Calculated properties

crystal & space group & theory & result \\
\hline
VFeRu$_3$ & P-1 & r2SCAN & plasma energy 2.72 eV; v$_F$,rms 2.12 ×10⁵ m/s; resistivity–mean free path product (ρλ) 15.7 ×10⁻¹⁶ Ω m²; lowest Drude plasma frequency 2.25 eV; largest principal plasma frequency 3.09 eV; ρλ product along the best axis 12.3 ×10⁻¹⁶ Ω m² \\
AgHfF$_6$ & Fm-3m & r²SCAN shifted to the HSE06 gap & static refractive index n(0) 1.53; high-frequency dielectric constant ε$_∞$ 2.33; n(589 nm) 1.63; energy at which direct absorption first reaches 1 per micrometre 2.50 eV; calculated absorption onset relative to the band gap 0.24 eV; energy at which direct absorption first reaches 10 per micrometre 2.66 eV \\
CaPdAgIn & F-43m & r2SCAN & orbital-resolved DOS at E$_F$ for Ca 3d (eV⁻¹ per Ca atom) 0.34; orbital-resolved DOS at E$_F$ for Pd 4d (eV⁻¹ per Pd atom) 0.21; orbital-resolved DOS at E$_F$ for Ag 4d (eV⁻¹ per Ag atom) 0.047; orbital-resolved DOS at E$_F$ for In 5s (eV⁻¹ per In atom) 0.066; orbital-resolved DOS at E$_F$ for In 5p (eV⁻¹ per In atom) 0.70 \\
BaAs2O6 & P63/mcm & r²SCAN shifted to the HSE06 gap & energy at which direct absorption first reaches 1 per micrometre 6.02 eV; calculated absorption onset relative to the band gap 0.59 eV; energy at which direct absorption first reaches 10 per micrometre 6.35 eV; α at 589 nm (direct transitions only) 0.00 per μm; ideal PCE at 0.5 μm absorber thickness (direct transitions only) 0.0 % \\